DFT results

A surface Hf atom (bonded to 6 O, and to F of the adsorbate; 1.3 Å below the adsorbate-free surface's top heavy atom; one of 2 alike) beside reacted SiF4 (split into F3Si (on Hf and O) and F (on Hf)) on bare monoclinic HfO2(-111) (coverage 0.76 per nm²) was studied in r2SCAN on r2SCAN+rVV10 geometries (remark: other products may be lower), where its Bader charge of Hf (ground state) equals 2.67 e, its Bader charge of Hf (with the core hole, counting its charge) equals 2.82 e and its range of the initial-state Hf 4f7/2 shifts over the like atoms (highest less lowest) equals 0.26 eV.